Calculated properties

Compound & System & Theory & Remark & Result \\
\hline
amorphous Ta28.57O71.43 & Re replacing Ta (ReTa) & hybrid DFT (HSE06) & this method missed its lab check; a learned potential made the glass & σ[ε_vert(+2→+1) − E_VBM] over sites 0.29 eV; σ[ε_vert(+1→+2) − E_VBM] over sites 0.18 eV; σ[ε_vert(+1→0) − E_VBM] over sites 0.20 eV; σ[ε_vert(0→+1) − E_VBM] over sites 0.21 eV; σ[ε_vert(0→-1) − E_VBM] over sites 0.15 eV; σ[ε_vert(-1→0) − E_VBM] over sites 0.15 eV \\
amorphous 80.2In2O3·19.8SiO2 & - & r2SCAN+rVV10 & a learned potential made the glass & high-frequency relative permittivity (ε_∞) 4.23; zero-frequency dielectric constant 15.6 \\
amorphous Si26C53N14O7 (2.955 g/cm3) & - & r2SCAN+rVV10 & a learned potential made the glass; this method failed its lab check; its conductivities tend to be low & AF thermal conductivity at 300 K 1.31 W m-1 K-1; thermal diffusivity coefficient at 300 K 0.618 mm²/s \\
amorphous TeO2 & S on O's site, mean over sites & hybrid DFT (HSE06) & this method missed its lab check; a learned potential made the glass; only 2 of 6 sites gave a value & unrelaxed charge transition level from E_VBM, +1 → +2 in the +1 geometry 0.21 eV; vertical charge transition level below the CBM, charge +1 to +2 3.70 eV \\
amorphous 58.8PbO·17.6Bi2O3·23.5TeO2 & - & r2SCAN+rVV10 & a learned potential made the glass & harmonic lattice specific heat C_V at 100 K 0.140 J/g·K; harmonic lattice specific heat C_V at 150 K 0.177 J/g·K; harmonic lattice specific heat C_V at 200 K 0.203 J/g·K; harmonic lattice specific heat C_V at 250 K 0.221 J/g·K; harmonic lattice specific heat C_V at 300 K 0.234 J/g·K; harmonic lattice specific heat C_V at 400 K 0.249 J/g·K \\
amorphous Ge6Te37Se57 & - & r2SCAN+rVV10 & a learned potential made the glass & mass density 4.937 g/cm3; modulus of elasticity 17.485 GPa; mean coordination number (MCN) 2.204; bond length averaged over all bonds 2.546 Å; ΔE_form 0.050 eV atom⁻¹ \\
amorphous Si0.54Al0.24Y0.22O1.64N0.086 & - & r2SCAN+rVV10 & a learned potential made the glass & mean Born charge of Al 2.74 e; mean Born charge of N -2.11 e; mean Born charge of O -1.82 e; mean Born charge of Si 3.18 e; mean Born charge of Y 3.59 e \\
amorphous In2O3 & Fe on In's site & hybrid DFT (HSE06) & this method missed its lab check; a learned potential made the glass; often inside a band & σ[ε_vert(0→+1) − E_VBM] over sites 0.17 eV \\
amorphous Zr0.58Hf0.3La0.12O1.248N0.461 & - & r2SCAN+rVV10 & a learned potential made the glass & mass density 6.845 g/cm3; modulus of elasticity 138.533 GPa; average coordination number of the cations 6.219; bond length averaged over all bonds 2.198 Å; ΔE_form -3.106 eV atom⁻¹ \\
amorphous Al0.48Zr0.31La0.21O1.352N0.202 & - & r2SCAN+rVV10 & a learned potential made the glass; this method failed its lab check; its conductivities tend to be low & κ_AF at 100 K 0.415 W m-1 K-1; κ_AF at 150 K 0.600 W m-1 K-1; κ_AF at 200 K 0.738 W m-1 K-1; κ_AF at 250 K 0.838 W m-1 K-1; κ_AF at 400 K 1.00 W m-1 K-1; κ_AF at 500 K 1.05 W m-1 K-1 \\
amorphous Si2N2O & As on Si's site, mean over sites & hybrid DFT (HSE06) & this method missed its lab check in oxides; a learned potential made the glass & unrelaxed charge transition level from E_VBM, +1 → 0 in the +1 geometry 3.94 eV; vertical charge transition level below the CBM, charge +1 to 0 0.74 eV; unrelaxed charge transition level from E_VBM, 0 → +1 in the 0 geometry 0.15 eV; vertical charge transition level below the CBM, charge 0 to +1 4.63 eV; unrelaxed charge transition level from E_VBM, 0 → -1 in the 0 geometry 3.43 eV; vertical charge transition level below the CBM, charge 0 to -1 1.35 eV \\
amorphous 56.2ZrO2·31.5HfO2·12.4Nb2O5 & - & r2SCAN with HSE06's shift & a learned potential made the glass & theoretical Tauc gap 4.464 eV; n at 633 nm 2.188 \\